Calculated properties

When Bi at the Ca position (BiCa) (site 3 of 3) in Ca3Gd4O9 in #146 (1 of 6 replaced) is calculated with PBEsol, the lattice constant a is 5.825 Å, the lattice constant c is 25.36 Å, the mean distance from the doped site to its 3 nearest neighbours is 2.316 Å and the change in volume per atom is 1.202 %. We ran r2SCAN on Rh5In6 in #71 and found that its lattice constant a is 4.545 Å, its lattice constant b is 6.253 Å and its lattice constant c is 13.63 Å. We ran r2SCAN on CuAsSe in Pnma and found that its lattice constant a is 11.74 Å, its lattice constant b is 3.930 Å and its lattice constant c is 5.570 Å. We ran r2SCAN on Pd at the Au position (PdAu) (site 3 of 3) in NiAu3 in #139 (16.7% Pd doping) and found that its lattice constant a is 3.955 Å, its lattice constant c is 15.80 Å, its mean distance from the doped site to its 12 nearest neighbours is 2.778 Å and its change in volume per atom is -2.177 %. When P substituting for O in CaGd2O4 in Fd-3m (1 in 16) is calculated with PBEsol, the lattice constant a is 9.762 Å, the mean distance from the doped site to its 4 nearest neighbours is 2.744 Å and the change in volume per atom is 3.018 %. We ran r2SCAN on S at the Cl position (SCl) in La2CN3Cl in #65 (1 of 4 replaced) and found that its lattice constant a is 9.529 Å, its lattice constant b is 13.46 Å, its lattice constant c is 3.952 Å, its mean distance from the doped site to its 22 nearest neighbours is 3.607 Å and its change in volume per atom is -0.796 %. We ran r²SCAN+rVV10 on Sr at the Ta position (SrTa) (site 1 of 2) in TaSe3 in #11 (1 of 12 replaced) and found that its lattice constant a is 10.09 Å, its lattice constant b is 3.570 Å, its lattice constant c is 10.62 Å, its mean distance from the doped site to its 8 nearest neighbours is 2.959 Å and its change in volume per atom is 4.478 %. We ran r2SCAN on Rb2VCl4Br2 in #139 (remark: doubtful: the run may have ended in a false, metastable or unconverged electronic or spin state) and found that its lattice constant a is 7.157 Å and its lattice constant c is 10.17 Å.